Simulation summary

SmFe2Ge2 in I4/mmm, no. 139 was studied in DFT-r2SCAN, where its Curie temperature (Tc) without the contribution of 4f moments equals 971 K, its mean-field ordering temperature excluding 4f moments equals 1540 K, its Curie-Weiss temperature ΘCW (4f moments not included) equals 1540 K and its spin-wave bandwidth equals 628 meV.